First-principles data

ScInN2 in P3m1, +2.4% biaxial strain in the (0001) plane / PBEsol / S-wave velocity of the polycrystalline material: 2.603 km s⁻¹ / Debye temperature ΘD from the average sound velocity: 354.7 K
TaNbRu2Sb2 in P-4m2 / PET-OMAD-S (machine-learned potential) / S-wave velocity of the polycrystalline material: 2.399 km s⁻¹ / Debye temperature ΘD from the average sound velocity: 300.2 K
GaAlSb2 in P-4m2, +2.4% isotropic strain within the (001) plane / PBEsol / S-wave velocity of the polycrystalline material: 2.473 km s⁻¹ / Debye temperature ΘD from the average sound velocity: 264.4 K
Li4HI3 in Pm-3m / LDA / S-wave velocity of the polycrystalline material: 2.152 km s⁻¹ / Debye temperature ΘD from the average sound velocity: 252.5 K
GaBPSb in P3m1 / PBEsol / S-wave velocity of the polycrystalline material: 3.578 km s⁻¹ / Debye temperature ΘD from the average sound velocity: 441.9 K
Sc4SeN3 in Pm-3m / PBEsol / S-wave velocity of the polycrystalline material: 5.022 km s⁻¹ / Debye temperature ΘD from the average sound velocity: 696.7 K
AlGaP2 in P-4m2 / PBEsol / S-wave velocity of the polycrystalline material: 3.889 km s⁻¹ / Debye temperature ΘD from the average sound velocity: 472.2 K
MgZnSSe in P3m1, -1% biaxial strain in the (0001) plane / PBEsol / S-wave velocity of the polycrystalline material: 2.368 km s⁻¹ / Debye temperature ΘD from the average sound velocity: 282.4 K
CdHgS2 in P-4m2 / PBEsol / S-wave velocity of the polycrystalline material: 1.631 km s⁻¹ / Debye temperature ΘD from the average sound velocity: 187.0 K
GaB2N2P in I-4m2 / PBEsol / S-wave velocity of the polycrystalline material: 6.131 km s⁻¹ / Debye temperature ΘD from the average sound velocity: 949.5 K
K4ClF3 in Pm-3m / PET-OMAD-S (machine-learned potential) / S-wave velocity of the polycrystalline material: 2.491 km s⁻¹ / Debye temperature ΘD from the average sound velocity: 291.1 K
AlInP2 in P-4m2 / PET-OMAD-S (machine-learned potential) / S-wave velocity of the polycrystalline material: 3.026 km s⁻¹ / Debye temperature ΘD from the average sound velocity: 355.0 K
2H-SiC in P63mc, +3% biaxial strain in the (0001) plane / PBEsol / S-wave velocity of the polycrystalline material: 7.550 km s⁻¹ / Debye temperature ΘD from the average sound velocity: 1111 K; vs experiment: unstrained SiC (3C, F-43m): Debye temperature = 1200 K; unstrained SiC (phase not stated): transverse speed of sound = 7640 m/s (ceramic, density 3.1 g/cm3, acoustic microscopy pulse echo)
Al3P2As in P3m1 / PBE / S-wave velocity of the polycrystalline material: 4.001 km s⁻¹ / Debye temperature ΘD from the average sound velocity: 474.1 K
InGaN2 in P3m1, -1% isotropic strain within the (0001) plane / PBEsol / S-wave velocity of the polycrystalline material: 3.271 km s⁻¹ / Debye temperature ΘD from the average sound velocity: 461.3 K
Zn2SeTe in P-4m2, -1.2% isotropic strain within the (001) plane / PBEsol / S-wave velocity of the polycrystalline material: 2.143 km s⁻¹ / Debye temperature ΘD from the average sound velocity: 244.7 K